When SrCa2Cu2 (P4/mbm, #127) is calculated with r2SCAN meta-GGA, the nearest neighbours (Cu–Cu) is 2.42 Å, the nearest neighbours (Ca–Cu) is 3.12 Å and the nearest neighbours (Sr–Cu) is 3.21 Å.
When Li2CdFeCl6 (P1, #1) is calculated with r2SCAN+U, the volume is 20.7 Å³ per atom.